DFT results

| formula | case | method | remark | C$_Q$(¹¹⁵In) [MHz] | Voronoi atomic spin population ρ [electrons] |
|---|---|---|---|---|---|
| c-indium(III) oxide | Mg on the In site complexed with F in an interstitial position, charge -1, spin 1/2, on the In site with 6 O at a mean 2.18 Å, about C1 symmetry, nucleus: In with 6 O at 2.13 to 2.26 Å, 2.26 Å from the atom with the most spin | r2SCAN on HSE06 geometries | a lower, rearranged state exists | 94.6 | -0.004 |